Computed values

Q: What does r2SCAN give for an O atom (bonded to 1 In and 2 Ga; 3.05 Å from the defect) at an O vacancy holding one H (charge -1; as H on metal; the missing O was bonded to 1 In, 1 Ga and 1 Zn; nearest metals In at 1.7 Å, Ga at 1.8 Å, Zn at 2.1 Å, Zn at 2.8 Å and Ga at 3.1 Å) in amorphous InGaZnO4 generated with a cooling rate of 3 K/ps (remark: not checked against measurements; a learned potential made the glass; metals trap two of the electrons, and in HSE06 such forms are almost never as stable as charge +1; without the cell's charged background, about 0.2 eV higher per unit of positive charge; with the core hole its sign may differ)?
A: The initial-state O 1s binding-energy shift (relative to its element's mean in the defect-free film) is 0.24 eV and the initial-state O 1s binding-energy shift (relative to the same atom without the defect) is -0.01 eV.